- Mn4BC (#97): DFT (PBEsol) (remark: doubtful: the cell and its end members may not have kept one structure) ΔH_mix relative to Mn2B (I4/mcm) and Mn2C (I4/mcm) 18.16 meV per atom
- Mn8BC3 (#89): DFT-LDA (remark: doubtful: it includes the strain energy of another functional's geometry) ΔH_mix relative to Mn2B (I4/mcm) and Mn2C (I4/mcm) -148.8 meV per atom